With HSE, we obtain for Os on the Ga site in zinc-blende gallium phosphide (F-43m) (total spin moment of 0 μB in the +1 charge state and 1 μB in the 0 charge state) (remark: from an extrapolated curve; such barriers missed their lab check, and real ones can be far lower) a ΔEb for electron capture, q = +1 (classical, from potential energy curves along the configuration coordinate) of 1.50 eV. With LDA on r2SCAN+rVV10 geometries, we obtain for a free-standing (101) film of 6 cation layers cut from tetragonal (P42/nmc) HfO2 (indexed on a 3.6 × 3.6 × 5.2 Å cell, with 2 H2O taken up on each face, doped with 2 N for O and 1 O vacancy per 45 Å² cell, dopants in the middle layers) (remark: not checked against measurements) a ΔE_sol (reactant NH3, product H2O) of 2.507 eV per N. With RPBE-D3//r2SCAN+rVV10, we obtain for AlEt3 adsorbed on bare β-Si3N4(0001) (coverage 0.67 per nm², reacted: split into Al (on N) and 3 × C2H5 (on Si), 3 Al-C bonds opened) (remark: not checked against measurements; counts from the monomer, though the vapour can be largely dimers; the surface is metastable, as it has a lower form; other products may be lower) an E_ads for reactive adsorption from the gas phase (negative if exothermic) of -7.38 eV. With r2SCAN+rVV10, we obtain for the etch step XeF2(g) → F (on 1 W) + XeF (near the surface, with no covalent bond to it) (XeF2 breaking its Xe-F bond) on bare tetragonal W2N(001), of the β-Mo2N type (1.46 nm² slab cell) (remark: the surface is metastable, as it has a lower form) a zero-point contribution to the reaction energy, referenced to the separated reactants and taken to the product of 0.01 eV. With PBE0-D3(BJ)//ωB97X-D3(BJ), we obtain for the gas-phase abstraction WF6 + GeH3 → WF5 + GeH3F (remark: the same calculation in ωB97M-V missed its lab check on activation energies; strong spin-orbit coupling is left out) a ΔH‡(298 K) relative to separated reactants on the doublet surface of -4.5 kJ/mol. Calculations on gaseous VBr4 (name: vanadium tetrabromide) with binary-encounter-Bethe (BEB) theory on G0W0 levels//ωB97X-D3(BJ) (remark: not checked against measurements) yield a total electron impact ionisation cross-section at 10 eV of 0.0251 Å², a total electron impact ionisation cross-section at 12 eV of 0.726 Å², a total electron impact ionisation cross-section at 15 eV of 4.28 Å², a total electron impact ionisation cross-section at 20 eV of 9.45 Å², a total electron impact ionisation cross-section at 30 eV of 15.5 Å² and a total electron impact ionisation cross-section at 50 eV of 19.7 Å². With rev-vdW-DF2, we obtain for the reaction SiCl3CH3* → CH3* + SiCl3* on Co(0001) (remark: not checked against measurements) a reaction energy for separately adsorbed reactants and products of -0.78 eV. Calculations on the aqueous cleavage of the Mo-N bond of MoO2(OH)-NHMoO2OH (a cluster model of the oxidised surface of a nitride of Mo) by HF (3 further explicit waters, etchant at 1 mol/L, a path on which the metal first binds the new group) with ωB97M-V/C-PCM//B3LYP-D4 (remark: this method missed its lab check; the change with temperature is unreliable; the metal has fewer neighbors than in many solids, so may react far more easily than its film; the metal may hold too few waters; ωB97M-V's barriers on metals are below measured ones; forms with a further bridge, which can be much lower, were left out) yield a log10 of the pseudo-first-order Eyring rate constant per bond in s⁻¹ at 80 °C and 1 mol/L etchant of 10.2. With PBEsol on r2SCAN+rVV10 geometries, we obtain for a free-standing Hf0.5Zr0.5O2 slab (parent phase: antipolar orthorhombic Pbca, orientation: (100), cation layers: 5) (indices based on a 10.0 × 5.2 × 5.1 Å unit cell, layered Hf/Zr ordering, bare surfaces) (remark: not checked against measurements; it may have no barrier to the lower form; only metastable) a surface energy σ (mean of both faces) of 1.9 J m⁻², an energy difference E − Em (m: bulk monoclinic P21/c phase) of 678.1 meV per cation and a size of the vacuum-level shift from one face to the other of 0.30 eV. Calculations on the removal of one surface atom as CF2(g) on initially bare diamond(100), with symmetric dimers (2×1), after adsorbing 7.9 HF per nm² (1.01 nm² slab cell) with HSE06//r2SCAN+rVV10 (remark: not checked against measurements; an upper bound; r2SCAN+rVV10's magnetism here may be an artefact) yield an energy cost of removal at the easiest site found, with any ligands abstracted from the surface of 8.54 eV. With ωB97M(2) with measured sublimation enthalpies and rev-vdW-DF2's formation energy of the solid, we obtain for the overall reaction Ni(CH2CHCH2)2(g) + AlI3(g) + (5/2)H2(g) = NiAl(s) + 2CH3CHCH2(g) + 3HI(g) (remark: the same calculation in ωB97M-V missed its lab check) a reaction enthalpy at 298 K of 1.07 eV. Calculations on the reaction Si-C + CH3OH → Si-OCH3 + H-C of one molecule with one Si-C bond in amorphous SiOCN containing 11 atomic percent hydrogen (modeled as Si40O40N18C10H14) (attack on Si bonded to 1 O and 3 C, cleaving one typical 1.84 Å bond to C that carries 2 H and 2 Si, at 105°, 109° and 114° to that bond) with r2SCAN+rVV10 (remark: this method missed its lab check on reaction energies; the glass is a bond-switching model) yield a Gibbs energy of reaction ΔrG (25 °C, all partial pressures 1 bar) of 1.28 eV, a Gibbs energy of reaction ΔrG (400 °C, all partial pressures 1 bar) of 2.01 eV and a Gibbs energy of reaction ΔrG (900 °C, all partial pressures 1 bar) of 2.94 eV. With binary-encounter-Bethe (BEB) theory on G0W0 levels//ωB97X-D3(BJ), we obtain for gaseous GaCl(NH3) (name: amminechlorogallium) (remark: not checked against measurements) an E(σ_max) for electron-impact ionization of 68 eV. Calculations on Rh in place of one Ti atom 4.2 Å below the Si-terminated C49-TiSi2(021) surface (axes a < c < b) with r2SCAN+rVV10 on rescaled rev-vdW-DF2 geometries (remark: the same calculation in rev-vdW-DF2 missed its lab check on pure metals; the real surface would probably be partly covered by its own adatoms) yield a substitution energy of Rh for Ti relative to bulk Rh and bulk Ti of 1.91 eV and an impurity segregation energy, E(this site) − E(same site type 4.5 Å deep) of 0.04 eV. Calculations on SnS-type Janus monolayer PbSnSe2 having Sn–Se atoms on the top face and Pb–Se atoms on the bottom face (homogeneous polarization reversal with the lattice held fixed) with r2SCAN+rVV10 (remark: not checked against measurements) yield a transition barrier between opposite polarization states of 13.50 meV per 4-atom cell. With GGA-PBEsol, we obtain for wz-GaN:Mg,Si with 8.33% Mg and 8.33% Si as percentages of all cation sites ((0001) film, +2% biaxial strain, one Ga40Mg4Si4N48 SQS) (remark: not checked against measurements) a squared thickness-mode coupling factor k_t² of 3.3 %. Calculations on EtOH adsorbed on α-quartz SiO2(0001) with 9.7 F per nm² (associative (non-dissociative) adsorption at 0.70 nm⁻²) with ωB97M-V//r2SCAN+rVV10 (remark: not checked against measurements) yield an energy of adsorption, negative when adsorption is favorable of -0.51 eV. Calculations on the recoil ejection of CuF from the surface of clean Cu(111) surface after addition of 6.1 F/nm² (kick along the outward normal to the group CuF as a whole with ligands that it shared with its neighbours, which has 9 Cu-Cu and 2 F-Cu bonds to the surface and whose Cu lies 1.44 Å below the highest atom, 0.66 nm² cell at 0 K) with r2SCAN molecular dynamics (remark: not checked against measurements; may be off, as the trajectory didn't conserve energy well) yield a residual outward E_trans of escaped CuF (est., E_recoil = 5.356 eV) of 0.08 eV. Calculations on the reaction Cu(CH3C(O)CHC(CH2)O)(P(CH3)3)* → Cu(P(CH3)3)* + CH3C(O)CHC(CH2)O* on Al/Cu-terminated θ-CuAl2(101) with harmonic transition-state theory on r2SCAN+rVV10//rev-vdW-DF2 (remark: the same calculation in rev-vdW-DF2 missed its lab check on barriers; the saddle has no imaginary mode on a rigid slab; DFT didn't follow the whole path; an earlier saddle may be higher) yield a log10 k_fwd (s⁻¹) at 200 °C of 8.8, a log10 k_fwd (s⁻¹) at 300 °C of 9.6, a log10 k_fwd (s⁻¹) at 400 °C of 10.2 and a log₁₀(k_−1/s⁻¹), reverse step, per site with θ = 1 for each reacting adsorbate, T = 300 °C of 1.4. Calculations on a substitutional Au dopant adjacent to interstitial Na in c-silicon (net spin moment: 0 μB for charge 0, 1 μB for charge -1, metastable defect configuration for charge 0) with HSE (remark: the spin is unsure; a lower electronic state was found; such values missed their lab check) yield a 0 K emission peak width (FWHM) for capture of a CBM electron by the 0 charge state of 0.08 eV. With harmonic transition-state theory on optB88-vdW//rev-vdW-DF2, we obtain for the reaction Ru(cod)(CO)3* → Ru(CO)3* + cod* on Ru(0001) precovered with 1.3 cod per nm² (1.59 nm² cell, cod: 1,5-cyclooctadiene) (remark: the same calculation in rev-vdW-DF2 missed its lab check on clean surfaces' barriers; an adsorbed state may be short-lived; only an estimate, as no saddle converged; may be too fast, as any rise to the separated fragments isn't counted) a log10 k_fwd (s⁻¹) at 200 °C of -13.6, a log10 k_fwd (s⁻¹) at 300 °C of -8.4 and a log10 k_fwd (s⁻¹) at 400 °C of -4.7. With HSE, we obtain for F on O's site next to Zr on Y's site in cubic Y2O3 (Ia-3) (in its lowest form at each charge) (remark: not checked against measurements) a P_min (q = 0), lowest principal value of the elastic dipole tensor Pij (P > 0 for expansion) of -2.9 eV, a second-largest principal component of the elastic dipole tensor for charge state 0 (positive if the defect expands the lattice) of 1.3 eV and a largest principal value of the elastic dipole tensor in charge state 0 (positive for lattice expansion) of 3.8 eV. With DFT-LDA, we obtain for perovskite-type SrZrO3 with 2 N and 1 vacancy, both on the O sublattice, per 8 formula units (minimum-energy configuration among those sampled, fully optimized, P1 symmetry, a ≤ b ≤ c in pseudocubic notation) (remark: the same calculation in r2SCAN+rVV10 missed its lab check; the cell is polar, so this may be a frozen ferroelectric's response) a polar soft-mode frequency ωSM along a of 36 1/cm, a soft phonon frequency for polarization along b of 101 1/cm, a polar soft-mode frequency ωSM along c of 36 1/cm, an a-axis soft-mode contribution normalized to the a-axis ionic dielectric constant of 0.09, a Δε_soft/ε_ion along b of 0.06 and a c-axis soft-mode contribution normalized to the c-axis ionic dielectric constant of 0.21. With r²SCAN, we obtain for Be on the Ga site adjacent to interstitial H in beta-gallium oxide (C2/m) (lowest-energy configuration for each charge state) (remark: not checked against measurements) a relaxation volume of the defect with charge +1, electron chemical potential at the VBM of -4.7 Å3 and a V_rel (q = +1, EF = CBM) of 2.5 Å3. Calculations on the band of the in-plane vibration of H bonded to three Rh (the lower in wavenumber of 2 such; one mode per cell) at the reacting site before the step F* + H* → HF (earlier: HF dissociates at a bond to H) on clean Rh(111) (1.0 nm² per periodic cell) with GGA-PBEsol (remark: not checked against measurements) yield an out-of-plane IR intensity per cell of 0.0 km/mol. Calculations on thermal atomic layer deposition of MoSi2 from Mo(CO)6 followed by SiH4 and then H2 on the Mo/Si-terminated (110) surface of tetragonal MoSi2 (doses: 10 Pa for 2 s then 100 Pa for 10 s then 100 Pa for 10 s, with 5 s purges) with a mean-field microkinetic model on optB88-vdW//rev-vdW-DF2 (worse than guessing on published processes) (remark: this model missed its lab check; growth from the precursor alone may be false; the model has no sink for the precursor's carbon, so any that stays limits growth; unlimited, CVD-like growth from an endless supply of gas, with solid C favoured; the precursor alone deposits more if its residues can form a compound) yield a net per-cycle Mo growth at 300 °C of 3.6 atoms/nm² and a net per-cycle Si growth at 300 °C of 7.3 atoms/nm². Calculations on an O vacancy near the Al2O3/As-terminated In0.5Ga0.5As(001) interface (5.2 Å into the amorphous Al2O3 from interface 1, the upper As-terminated (001) face of In0.5Ga0.5As against Al2O3, at a site bonded to 3 Al, Fermi level at the VBM of In0.5Ga0.5As, against O2 molecules) with HISS (remark: one site in one model; not converged with the cell's size; a lower structure may be missing; not checked against measurements) yield a ΔHf (q = +2) of 4.72 eV. With DFT-LDA, we obtain for ZrO2:(Si,Sn) in the polar Pca2₁ phase, on 3.12% and 3.12% of cation sites respectively (stress-free, single Zr30SiSnO64 special quasirandom structure, collective polarization reversal through the nonpolar tetragonal intermediate) (remark: not checked against measurements) a barrier height for polarization switching of 15.1 meV per formula unit, a ΔE(reversed − initial), same dopant site occupancy of 9.8 meV per formula unit and a ½ΔP on switching, c-axis component of 46.1 μC cm⁻². With ωB97M-V/SMD//B3LYP-D4, we obtain for the Zr-O hydrolysis step in acidic wet etching of ZrO2 (modeled by the Zr(OH)F2-OZr(OH)3 cluster) with aqueous H3O⁺ (1 M etchant, +3 explicit H2O, hydrolytic cleavage) (remark: this method missed its lab check; the metal has fewer neighbors than in many solids, so may react far more easily than its film; the metal may hold too few waters; ωB97M-V's barriers on metals are below measured ones; forms with a further bridge, which can be much lower, were left out) a gas-phase electronic contribution to ΔG‡ at 25 °C of 16.5 kJ/mol, a solvation part of ΔG_act (continuum model, T = 25 °C) of 45.5 kJ/mol, a ΔZPVE term in ΔG‡ (25 °C) of -6.3 kJ/mol, a thermal enthalpy contribution to the Gibbs free energy of activation at 25 °C of -2.1 kJ/mol and a −TΔS‡ at 25 °C of 3.5 kJ/mol. With LAK on r2SCAN geometries, we obtain for an H atom (of a hydroxyl; nearest O at 0.974 and 1.88 Å; its O has In at 2.23 Å (which has 6 O), In at 2.24 Å (6 O), Zn at 2.34 Å (6 O)) at interstitial H (charge +1; as a hydroxyl; nearest metals In at 2.4 Å, Zn at 2.5 Å, Zn at 2.6 Å, In at 2.6 Å and In at 2.6 Å) in amorphous In-Ga-Zn oxide (In:Ga:Zn = 3:1:1) (remark: such values missed their lab check, which had only other elements; a learned potential made the glass) an electric quadrupole coupling constant C_Q of the ²H nucleus of 0.267 MHz and an asymmetry parameter η of the electric field gradient tensor of 0.03. With ωB97X-D3(BJ), we obtain for the gas-phase abstraction MoO2Cl2 + GeH3 → MoO2Cl + GeH3Cl a Hirshfeld stockholder charge on the first product's molybdenum atom of 0.86 e, a newly formed Ge–Cl bond distance in product 2 of 2.15 angstrom, a Mayer's bond order for the new germanium-chlorine bond in the second-listed product of 1.01 and a Hirshfeld charge on Ge in the second product of 0.33 e. Calculations on the aqueous GeH2(SiH3)-SiH3 + OH⁻ reaction (Ge–Si cleavage, SiGe cluster model) (6 more waters included explicitly, 1 mol dm⁻³ etchant, proceeds directly with no adduct) with B3LYP-D4/C-PCM (remark: this method missed its lab check; ωB97M-V's barriers for Ge and SiGe are far above those from measured etch rates) yield an increase in Gibbs energy at 25 °C across the pair of points setting the barrier in ωB97M-V of 124.9 kJ/mol.